| Compound | Symmetry | Functional | r2SCAN-calculated ε_inf |
|---|---|---|---|
| LiNa2PS4 | P-42m | r²SCAN | 2.29 |